Computed values

Within r2SCAN meta-GGA, EuGe2-type barium disilicide (-2.4% [0001] uniaxial strain) is found to have a density of states within about 0.2 eV of the Fermi level of 0.332 states/eV per atom, a mean Fermi velocity of 5.786 10⁵ m/s, an energy relative to the unstrained cell of 3.577 meV/atom and a uniaxial stress, positive in tension of -1.658 GPa.
Within SCAN, Zr4MgSn in I422 (on the lattice of Zr4AlSn) is found to have a density of states within about 0.2 eV of the Fermi level of 0.928 states/eV per atom.
Within r²SCAN-L, AIS in Pmn2<sub>1</sub> is found to have a density of states within about 0.2 eV of the Fermi level of 0.051 states/eV per atom.
Within vdW-DF3-opt1, Ba2AuSb in P4/mmm is found to have a density of states within about 0.2 eV of the Fermi level of 0.342 states/eV per atom, a mean Fermi velocity of 4.965 10⁵ m/s and an energy relative to the Fm-3m structure of 87.78 meV/atom.
Within r2SCAN meta-GGA, SnSi<sub>2</sub>CGe<sub>2</sub> in Imm2 is found to have a density of states within about 0.2 eV of the Fermi level of 0.185 states/eV per atom.
Zn<sub>2</sub>ScPd<sub>3</sub> in P4/mmm (in the Mg<sub>2</sub>ScPd<sub>3</sub> lattice) was studied in BEEF-vdW, where its density of states within about 0.2 eV of the Fermi level equals 0.465 states/eV per atom.
Within SCAN+rVV10, Ti<sub>2</sub>NiAu in P4mm (biaxially strained by -2.4% in the (100) plane) is found to have a density of states within about 0.2 eV of the Fermi level of 0.791 states/eV per atom and a mean Fermi velocity of 2.825 10⁵ m/s.
LaCu<sub>2</sub>Ga<sub>3</sub> in P6/mmm (biaxially strained by -0.8% in the (10-10) plane) was studied in HSE06 hybrid DFT, where its density of states within about 0.2 eV of the Fermi level equals 0.248 states/eV per atom, its energy relative to the unstrained cell equals 1.156 meV/atom and its mean in-plane stress, positive in tension equals -1.159 GPa.